DFT results

I2PbY2 [No. 166] by r2SCAN+rVV10 => CBM effective mass 0.40 mₑ
RbErP2O7 [P21/c] by r2SCAN => CBM effective mass 0.53 mₑ
Li4O8VY3 [No. 5] by r2SCAN+U => CBM effective mass 40.00 mₑ
O7Pr4Se3Si2 [No. 141] by r2SCAN => CBM effective mass 1.70 mₑ
AsCaMg2P [No. 156] by r2SCAN => CBM effective mass 0.42 mₑ
NiPS4 [P-1] by r2SCAN+rVV10 => CBM effective mass 5.60 mₑ
AcCs2PuS4 [No. 10] by r2SCAN+rVV10 => CBM effective mass 6.90 mₑ
CaCl8IrLi2 [No. 2] by r2SCAN+rVV10 => CBM effective mass 21.00 mₑ
O12S3TiZn [No. 161] by r2SCAN => CBM effective mass 5.00 mₑ
AuCsP2S7 [No. 15] by r2SCAN+rVV10 => CBM effective mass 2.90 mₑ
Cd2Ni2O6Pb [No. 12] by r2SCAN+U => CBM effective mass 0.26 mₑ
C14H12N4O4 [No. 2] by r2SCAN+rVV10 => CBM effective mass 3.80 mₑ